DFT results

We ran DFT-r2SCAN on ScIn2CrS6 [R3] and found that its band gap pressure coefficient is 11.2 meV/GPa, its theoretical band gap volume deformation potential is -0.98 eV, its logarithmic volume derivative of the magnetic moment is 0.41 and its inverse volume compressibility is 87.3 GPa.
When C13H15N3O2S [P-1, triclinic] is calculated with r2SCAN+rVV10, the band gap pressure coefficient is -66.1 meV/GPa, the theoretical band gap volume deformation potential is 0.93 eV, the theoretical change in the smallest direct energy gap per unit volumetric strain is 0.76 eV and the inverse volume compressibility is 14.1 GPa.
When double perovskite Ca2MnWO6 is calculated with r2SCAN+U, the band gap pressure coefficient is -42.4 meV/GPa, the theoretical band gap volume deformation potential is 6.15 eV, the theoretical change in the smallest direct energy gap per unit volumetric strain is 6.15 eV, the logarithmic volume derivative of the magnetic moment is 0.12 and the inverse volume compressibility is 145 GPa.
We ran DFT-r2SCAN on the magnesium aluminum fluoride MgAlF5 [C2/c, monoclinic] and found that its band gap pressure coefficient is 71.3 meV/GPa, its theoretical band gap volume deformation potential is -6.67 eV, its theoretical change in the smallest direct energy gap per unit volumetric strain is -6.67 eV and its inverse volume compressibility is 93.5 GPa.
We ran r2SCAN+rVV10 on Sb2OTe2 [C2/m, monoclinic] and found that its band gap pressure coefficient is -108 meV/GPa, its theoretical band gap volume deformation potential is 2.65 eV, its theoretical change in the smallest direct energy gap per unit volumetric strain is 2.91 eV and its inverse volume compressibility is 24.5 GPa.
When CsReO2Cl4 [P21/c] is calculated with DFT-r2SCAN, the band gap pressure coefficient is -53.8 meV/GPa, the theoretical band gap volume deformation potential is 0.46 eV, the theoretical change in the smallest direct energy gap per unit volumetric strain is 0.32 eV and the inverse volume compressibility is 8.5 GPa.
When the zinc vanadium oxide Zn4V2O9 [P-3c1, trigonal] is calculated with DFT-r2SCAN, the band gap pressure coefficient is -1.5 meV/GPa, the theoretical band gap volume deformation potential is 0.26 eV, the theoretical change in the smallest direct energy gap per unit volumetric strain is 0.26 eV and the inverse volume compressibility is 173 GPa.
When BiGaTeO6 [P312, trigonal] is calculated with DFT-r2SCAN, the band gap pressure coefficient is 14.0 meV/GPa, the theoretical band gap volume deformation potential is -2.05 eV, the theoretical change in the smallest direct energy gap per unit volumetric strain is -0.91 eV and the inverse volume compressibility is 147 GPa.
When AgNbF6 [C2/m] is calculated with DFT-r2SCAN, the band gap pressure coefficient is 210 meV/GPa, the theoretical band gap volume deformation potential is -0.64 eV, the theoretical change in the smallest direct energy gap per unit volumetric strain is -0.38 eV and the inverse volume compressibility is 3.0 GPa.
We ran DFT-r2SCAN on ordered CaSe0.5S0.5 [P4/mmm, tetragonal] and found that its band gap pressure coefficient is -41.3 meV/GPa, its theoretical band gap volume deformation potential is 2.32 eV, its theoretical change in the smallest direct energy gap per unit volumetric strain is 2.32 eV and its inverse volume compressibility is 56.2 GPa.
We ran DFT-r2SCAN on C-type RhP3O9 and found that its band gap pressure coefficient is 38.5 meV/GPa, its theoretical band gap volume deformation potential is -2.55 eV, its theoretical change in the smallest direct energy gap per unit volumetric strain is -2.55 eV and its inverse volume compressibility is 66.4 GPa.
We ran r2SCAN+U on FeHfSbO6 [P42nm, tetragonal] and found that its band gap pressure coefficient is 17.1 meV/GPa, its theoretical band gap volume deformation potential is -3.58 eV, its theoretical change in the smallest direct energy gap per unit volumetric strain is -3.54 eV, its logarithmic volume derivative of the magnetic moment is 0.03 and its inverse volume compressibility is 209 GPa.
We ran r2SCAN+rVV10 on the indium tin selenide In4SnSe8 [R3m, rhombohedral] and found that its band gap pressure coefficient is 58.3 meV/GPa, its theoretical band gap volume deformation potential is -2.78 eV, its theoretical change in the smallest direct energy gap per unit volumetric strain is -3.16 eV and its inverse volume compressibility is 47.7 GPa.
When tetragonal YSF is calculated with DFT-r2SCAN, the band gap pressure coefficient is -22.5 meV/GPa, the theoretical band gap volume deformation potential is 2.56 eV, the theoretical change in the smallest direct energy gap per unit volumetric strain is 2.56 eV and the inverse volume compressibility is 114 GPa.
We ran DFT-r2SCAN on the calcium zirconium tin oxide Ca2ZrSnO6 [R3, rhombohedral] and found that its band gap pressure coefficient is 45.8 meV/GPa, its theoretical band gap volume deformation potential is -7.16 eV, its theoretical change in the smallest direct energy gap per unit volumetric strain is -7.37 eV and its inverse volume compressibility is 156 GPa.
When Sr2PdRhO6 [C2/m] is calculated with DFT-r2SCAN, the band gap pressure coefficient is 9.1 meV/GPa, the theoretical band gap volume deformation potential is -1.47 eV, the theoretical change in the smallest direct energy gap per unit volumetric strain is 0.37 eV, the logarithmic volume derivative of the magnetic moment is 2.02 and the inverse volume compressibility is 161 GPa.